DFT results

crystal	symmetry	functional	volume [Å³ per atom]
Hf$_3$V$_4$Fe$_3$Si$_6$	P-62m	DFT-PBE	14.5